Computed values

With r2SCAN, we obtain for SnGe$_{4}$O$_{9}$ (C2, No. 5) a static dielectric constant of 19.
With r2SCAN, we obtain for ZnGa$_{2}$STe$_{2}$Se (P1, No. 1) a static dielectric constant of 11.
Calculations on WIrGe (F$\bar{4}$3m, No. 216) with HSE06 yield a volume of 17 Å³/atom.
Calculations on ScTaN$_{2}$O (Ima2, No. 46) with r2SCAN yield a mean electron effective mass of 0.41 m_e.
With r2SCAN+D3(BJ), we obtain for ordered HfTe$_{0.5}$Se$_{1.5}$ (Cm, No. 8) a mean distance from Se to its 3 nearest neighbours of 2.669 Å and a mean distance from Te to its 3 nearest neighbours of 2.877 Å.
Calculations on Mo$_{2}$CSi (Pmn2$_{1}$, No. 31) with optB88-vdW yield a calculated band gap of 0.0 eV.
Calculations on In$_{4}$Ga$_{2}$Sb$_{5}$As (P3m1, No. 156) with PBEsol yield a lowest optical phonon at the zone centre (negative if imaginary) of 23.79 cm⁻¹, a mean lattice thermal conductivity at 300 K of 8.103 W/(m K), a lattice thermal conductivity across the c axis at 300 K of 8.924 W/(m K) and a mean lattice thermal conductivity at 300 K with a single isotope of each element of 8.142 W/(m K).
Calculations on NbSi (Fm-3m) with sX-LDA yield a calculated band gap of 0.0 eV.
With revTPSS, we obtain for AlLaPtAu (R3m, No. 160) a volume of 21 Å³/atom.
Calculations on LuHBr (R$\bar{3}$m, No. 166) with r2SCAN+D3(BJ) yield a density of 7.619 g/cm³, a mean distance to the nearest neighbour of 2.343 Å, a lattice constant a of 3.687 Å, a lattice constant c of 28.43 Å and a mean distance from the Br site to its 6 nearest neighbours of 2.972 Å.
With r2SCAN+rVV10, we obtain for GaB2NAs2 (P3m1) a calculated band gap of 0.2 eV.
Calculations on ordered In$_{0.5}$Ga$_{0.5}$Se (I4/mcm, No. 140) (at the lattice parameters of InGaTe$_{2}$) with LMBJ yield a calculated smallest direct gap of 0.772 eV.